First-principles data

According to Eliashberg theory (on r2SCAN's linear response, with PBEsol's spin-orbit correction), monoclinic NiPtGe2 (space group P2_1/m, No. 11) has a Sommerfeld coefficient γ (r2SCAN, SOC-corrected where applicable) of 4.68 mJ/(mol K²), an anisotropic Eliashberg Tc with the r2SCAN functional (incl. SOC correction, if any) of 0.1 K, an electron-phonon coupling constant of 0.37, an isotropic Migdal–Eliashberg critical temperature of 0.1 K, a clean-limit London penetration depth of 51 nm and a clean-limit coherence length (r2SCAN, with any SOC correction) of 4991 nm. At the Boltzmann equation in r2SCAN+rVV10 level, Ga2BiAs (space group I-42d) (remark: without scattering by electrons) shows a r2SCAN Boltzmann-transport lattice thermal conductivity anisotropy (highest/lowest direction) at 300 K of 1.10, a smallest principal value of the lattice thermal conductivity tensor at 300 K from the Boltzmann transport equation with r²SCAN of 10.40 W m-1 K-1 and an average κ_lat (r2SCAN+vdW, 300 K) of 11.1 W m-1 K-1. At the the Boltzmann equation for a metal (r2SCAN, scaled by Ziman's formula, with PBEsol's spin-orbit correction) level, cubic TaTc (space group Pm-3m, No. 221) shows a phonon-limited resistivity at 77 K from the Ziman formula (r2SCAN, including any spin-orbit correction) of 0.48 uOhm cm. At the HSE06 level, K2MnCr2S6 (space group Cm) shows a computed minimum direct band gap of 1.42 eV. At the r2SCAN+rVV10 level, tetragonal Ta2MnB2 (space group P4/mbm, No. 127) shows a bulk modulus of 265 GPa. At the a photodiode's simulation (drift-diffusion, with HSE06's gap and carriers and r2SCAN+rVV10's spectrum) level, monoclinic GeSeS (space group P2_1/c, No. 14) shows a bandwidth-efficiency product of 0.00 GHz and a quantum efficiency under 980 nm illumination of 0.00 %. According to r2SCAN, Tb4Ni3Rh (space group Pmm2) (remark: 4f moments left out) has a net magnetization of 0.00 μB/atom. At the r2SCAN level, Hf5Ge4 (space group P21/c) shows a ρ_calc of 11.76 g/cm3, a cohesive energy of the solid of 6.02 eV/atom and an electronic DOS g(EF) of 0.546 per eV per atom.